Calculated properties

According to LAK, Na₂Li (space group #164) (remark: doubtful: it includes the strain energy of another functional's geometry) has an energy of mixing from Li and Na in the Im-3m structure of 37.72 meV/atom.